First-principles data

## chalcopyrite CuGaTe2 (I-42d), +1.5% uniaxial strain along [001], other dimensions held
rVV10 results
calculated smallest direct gap: 0.165 eV
measured: unstrained CuGaTe2 (chalcopyrite, I-42d): band gap = 1.18 eV

## orthorhombic Cs₂PtCl₂Br₂ (Pmm2)
rev-vdW-DF2 results
energy of formation: -1.4 eV per atom

## Fr2CdH4 (I4/mmm), +1.8% shear strain between [001] and [110]
HSE results
calculated band gap: 2.3 eV

## Ga4NP2Sb (P-4m2)
LDA results
density of states within about 0.2 eV of the Fermi level: 0.114 states/eV per atom

## orthorhombic ordered Sn₀.₂₅Si₀.₇₅ (Imm2), [001] axis strained uniaxially by +0.8%
r²SCAN results
volume: 24 Å³ per atom

## orthorhombic strontium indium silver selenide (SrInAgSe₃) (Cmcm), same cell size and shape as SrYAgSe₃
GGA-PBEsol results
remark: without LO-TO splitting
top optical phonon: 178 cm⁻¹

## Ge3Si11 (I-4m2), on the lattice of Sn3Si11
GW (G0W0 from r²SCAN) results
calculated smallest direct gap: 1.228 eV

## monoclinic silver metaborate (C2/m)
r²SCAN+rVV10 results
remark: without LO-TO splitting
top optical phonon: 1244 cm⁻¹

## tetragonal Be₂SnGeAs₄ (I4̄)
HSE results
remark: without LO-TO splitting
top optical phonon: 554 cm⁻¹

## cubic copper(I) tetracyanoborate (P4̄3m), -1.6% (001) biaxial strain
LDA results
mean electronic relative permittivity: 3.189
long-wavelength refractive index (mean over directions): 1.786
birefringence (extraordinary less ordinary index): 0.032

## Ba4CaTe5 (I4/mmm), +2.4% biaxial strain in the (110) plane
r²SCAN results
calculated smallest direct gap: 1.982 eV

## orthorhombic lanthanum zirconium scandium germanide (La₂ZrScGe₂) (Immm), P = 2 GPa
BEEF-vdW results
density of states within about 0.2 eV of the Fermi level: 1.383 states/eV per atom